Simulation summary

We ran r2SCAN+rVV10 on the reaction Hf(MeCp)2Me(OMe) → C14H19HfO* + H* (by C-H scission; Hf(MeCp)2Me(OMe) = methoxo(methyl)bis(methylcyclopentadienyl)hafnium) at a full inhibitor layer of bis(dimethylamino)dimethylsilane (bound by SiMe2(NMe2)2 → SiC4H12N* + C2H6N*; 1.3 per nm²) on clean tungsten (110) surface (surface cell area 1.48 nm²) (remark: the inhibitors move aside, over an unknown barrier) and found that its reacting C···H separation at the transition state is 1.61 Å, its reacting H···W separation at the transition state is 2.26 Å and its reacting C···W separation at the transition state is 2.61 Å.
When the reaction Hf(NMe2)4 → C8H23HfN4* + H* (by C-H scission; Hf(NMe2)4 = tetrakis(dimethylamido)hafnium) at a full inhibitor layer of (dimethylamino)trimethylsilane (bound by SiMe3(NMe2) → SiC5H14N* + ½ H2; 2.0 per nm²) on clean molybdenum (110) surface (surface cell area 1.54 nm²) is calculated with r2SCAN+rVV10 (remark: an unconfirmed saddle; the inhibitors move aside, over an unknown barrier), the reacting C···H separation at the transition state is 1.59 Å, the reacting H···Mo separation at the transition state is 1.86 Å and the reacting C···Mo separation at the transition state is 2.30 Å.